[PBEsol] In3Ga2AlP6 (P3m1, no. 156), neutral Ga interstitial, 36 atoms per supercell, pure elements as reference: formation energy = 2.7 eV
[LDA] GeBiSbTe4 (R3m, no. 160), 2D sheet, 1 monolayer: electron affinity = 4.3 eV
[HSE03] boron nitride (P-6m2, no. 187), 2D sheet, 3 layers thick: electron affinity = 1.0 eV; vs lab value: BN (cubic, F-43m): electron affinity = -0.3 eV
[LDA] Mo2SSe3 (P3m1, no. 156), Sb on the Se site (site 2 of 3), 1 in every 12 substituted (remark: doubtful): net spin moment of the cell = 0.246 μB, largest spin moment on one atom = 0.027 μB